HSE06 hybrid DFT gives Se at the N position (site 2 of 2) in monoclinic AgAuC4N4 (space group P2/c, #13) (sublattice concentration 1/16) a calculated gap between filled and empty levels of 1.286 eV, a net spin moment of the cell of 1 μB and a largest spin moment on one atom of 0.205 μB. optB88-vdW gives a neutral Ti interstitial in rhombohedral Sn3TiS8 (space group R-3m, #166) (supercell of 24 atoms) (remark: doubtful: a label or description may not fit the structure that was computed) a calculated gap between filled and empty levels of 0.000 eV.